Task: estimate the r2SCAN result for ordered Cd₀.₂₅Zn₀.₇₅O (space group I4̄2m, #121).
Answer: lattice constant a 4.700 Å, c 9.256 Å, volumetric mass density 6.052 g/cc, average distance from each atom to its closest neighbor 1.999 Å and closest atom–atom distance 1.969 Å

Q: What does r2SCAN give for Li substituting for Cu in Ru2NiCu (space group P4/mmm) (1 in 9)?
A: The lattice constant a is 2.561 Å, the c is 7.546 Å, the average distance from the dopant site to its 12 nearest neighbors is 2.623 Å and the relative change in volume per atom is 0.023 %.